Simulation summary

[GGA-PBEsol] Cu4 cluster adsorbed on clean GaAs(110), lowest-energy isomer identified, without surface reaction (remark: the same calculation in r2SCAN+rVV10 missed its lab check; an atom lies within the surface; includes a change of depth between the clusters; rests on an intact structure that is metastable against reacting with the surface): binding energy relative to separate adsorbed clusters of 2 and 2 atoms (positive if bound) = 0.68 eV